DFT results

gallium nitride GaN, (V_Ga–Cd_Ga) defect complex, spin state with total moment 2 μB for defect charge +2 and 1 μB for defect charge +1 by DD-r2SCAN (remark: the same atoms are lower as another defect; such barriers missed their lab check, and real ones can be far lower) → Marcus capture barrier (electron capture at charge +2) 1.72 eV, Marcus capture barrier (hole capture at charge +1) 0.01 eV
cubic Y2O3 in Ia-3, Ge on Y's site, on the Y site with 6 O neighbours at a mean 2.28 Å, net spin 1 μB at charge 0 and 0 μB at charge -1 by HSE06 (remark: one charge is never the lowest (negative U); other motions may carry the capture; one vibration describes it poorly; the host also self-traps holes; such barriers missed their lab check, and real ones can be far lower) → Marcus capture barrier (hole capture at charge -1) 0.40 eV
A-type La2O3, Cr_La defect, spin state with total moment 2 μB for defect charge +1 and 3 μB for defect charge 0 by DD-r2SCAN (remark: the host also self-traps holes; such barriers missed their lab check, and real ones can be far lower) → Marcus capture barrier (hole capture at charge 0) 0.28 eV
rutile TiO2 in P42/mnm, Pd on Ti's site, net spin 1 μB at charge +1 and 0 μB at charge 0 by HSE06 (remark: the same atoms are lower as another defect; depends on the cell's size; from an extrapolated curve; such barriers missed their lab check, and real ones can be far lower) → Marcus capture barrier (electron capture at charge +1) 1.01 eV
4H-SiC, (H_i–B_C) defect complex, k configuration on the C sublattice, M(q = -1) = 1 μ_B, M(q = -2) = 0 μ_B by HSE06 (remark: one charge is never the lowest (negative U); the pair isn't bound at some charges; one vibration describes it poorly; from an extrapolated curve; such barriers missed their lab check, and real ones can be far lower) → Marcus capture barrier (electron capture at charge -1) 0.05 eV
indium gallium zinc oxide InGaZnO4 in #10, (V_Zn–Al_Zn) defect complex, ordered cations, spin moment of 1 μB in the 0 charge state and 0 μB in the -1 charge state by r2SCAN (remark: one charge is never the lowest (negative U); from an extrapolated curve; such barriers missed their lab check, and real ones can be far lower) → Marcus capture barrier (electron capture at charge 0) 1.10 eV, classical capture barrier from the configuration-coordinate curves (hole capture at charge -1) 0.04 eV, Marcus capture barrier (hole capture at charge -1) 0.04 eV
alpha-quartz SiO2 in #154, (Zr_Si–S_O) defect complex, N↑ − N↓ equivalent to 1 μB at q = +3 and 0 μB at q = +2, higher-lying local minimum at q = +2 by r2SCAN (remark: it has rearranged away from the named sites; an unsure charge correction; one vibration describes it poorly; from an extrapolated curve; such barriers missed their lab check, and real ones can be far lower) → Marcus capture barrier (hole capture at charge +2) 0.27 eV
C-type Sc2O3, N_O defect, N↑ − N↓ equivalent to 1 μB at q = +4 and 2 μB at q = +3, higher-lying local minimum at q = +4 by DD-r2SCAN (remark: may be a broken-symmetry spin state; one charge is never the lowest (negative U); an unsure charge correction; the carrier changes its orbital on the way; such barriers missed their lab check, and real ones can be far lower) → Marcus capture barrier (hole capture at charge +3) 0.10 eV
HfZrO4 in Pc, La on Zr's site next to a vacancy of O, on the O site with 1 Hf + 2 Zr neighbours at a mean 2.11 Å, net spin 0 μB at charge +1 and 1 μB at charge 0 by HSE06 (remark: such barriers missed their lab check, and real ones can be far lower) → Marcus capture barrier (electron capture at charge +1) 0.07 eV
monoclinic Ga2O3, (V_O–Zr_Ga) defect complex, 6 O around the Ga site (mean 2.00 Å) and 3 Ga around the O site (mean 1.87 Å), M = 0 μ_B for charge +1, 1 μ_B for charge 0 by HSE06 (remark: the pair isn't bound at some charges; the host also self-traps holes; from an extrapolated curve; such barriers missed their lab check, and real ones can be far lower) → Marcus capture barrier (hole capture at charge 0) 1.52 eV
aluminum arsenide AlAs, V_Al defect, spin state with total moment 3 μB for defect charge 0 and 2 μB for defect charge -1 by r2SCAN (remark: the spin is unsure; such barriers missed their lab check, and real ones can be far lower) → Marcus capture barrier (electron capture at charge 0) 1.40 eV, Marcus capture barrier (hole capture at charge -1) 0.16 eV
tungstenite (WS2) in #194, N_S defect, spin state with total moment 1 μB for defect charge 0 and 0 μB for defect charge -1 by HSE06 (remark: such barriers missed their lab check, and real ones can be far lower) → Marcus capture barrier (hole capture at charge -1) 0.38 eV
corundum (Al2O3), (H_i–Hf_Al) defect complex, spin state with total moment 1 μB for defect charge +1 and 0 μB for defect charge 0 by DD-r2SCAN (remark: one charge is never the lowest (negative U); such barriers missed their lab check, and real ones can be far lower) → Marcus capture barrier (electron capture at charge +1) 2.18 eV, classical capture barrier from the configuration-coordinate curves (hole capture at charge 0) 0.94 eV, Marcus capture barrier (hole capture at charge 0) 0.73 eV
Si, (C_i–Bi_Si) defect complex, N↑ − N↓ equivalent to 0 μB at q = +1 and 1 μB at q = 0, higher-lying local minimum at q = 0 by r2SCAN (remark: such barriers missed their lab check, and real ones can be far lower) → Marcus capture barrier (hole capture at charge 0) 0.15 eV
monoclinic ZrO2 in P21/c, interstitial N, net spin 1 μB at charge +2 and 0 μB at charge +1 by r2SCAN (remark: other motions may carry the capture; from an extrapolated curve; such barriers missed their lab check, and real ones can be far lower) → Marcus capture barrier (electron capture at charge +2) 0.16 eV
zinc-blende BAs, Mn_B defect, spin state with total moment 4 μB for defect charge 0 and 5 μB for defect charge -1 by HSE06 (remark: such barriers missed their lab check, and real ones can be far lower) → Marcus capture barrier (hole capture at charge -1) 0.43 eV